Computed values

Formula & Symmetry & Case & Functional & Remark & Result \\
\hline
La$_2$Rh$_3$CuAl$_4$ & P$\bar{4}$m2, no. 115 & platinum substituting for copper, 1 out of 4 & r2SCAN & - & a-axis length 4.283 Å; lattice parameter c 10.30 Å; average distance from the dopant site to its 4 nearest neighbors 2.500 Å; change in cell volume per atom 0.148 % \\
MgB4 & Pnma & P substituting for B (6-fold site), 1 in 32 & r2SCAN & doubtful & a-axis length 5.495 Å; lattice parameter c 7.490 Å \\
Pd13Cu3 & Amm2 & Ni substituting for Pd (site 3 of 7), 1 in 26 & r2SCAN & - & a-axis length 7.712 Å; length of lattice vector b 7.642 Å; lattice parameter c 7.732 Å; average distance from the dopant site to its 12 nearest neighbors 2.679 Å; change in cell volume per atom -0.760 % \\
Nb$_3$Mo$_2$ & I4/mmm, no. 139 & - & r2SCAN & - & a-axis length 3.229 Å; lattice parameter c 16.22 Å \\
Hf$_4$AuZn$_3$ & Pmm2, no. 25 & titanium substituting for hafnium (next to 2 Au, 6 Hf and 5 Zn), 1 out of 16 & r2SCAN & - & a-axis length 3.285 Å; length of lattice vector b 4.144 Å; lattice parameter c 10.78 Å; average distance from the dopant site to its 13 nearest neighbors 3.004 Å; change in cell volume per atom -0.775 % \\
IrWO$_5$ & Pm, no. 6 & - & r2SCAN & - & a-axis length 3.921 Å; length of lattice vector b 3.759 Å; lattice parameter c 6.475 Å \\
Ba$_2$SrMgO & P4/mmm, no. 123 & - & r2SCAN & - & a-axis length 5.710 Å; lattice parameter c 5.125 Å \\
MgInCl$_3$ & Pm$\bar{3}$m, no. 221 & selenium substituting for chlorine, 1 out of 24 & r2SCAN & - & a-axis length 4.990 Å \\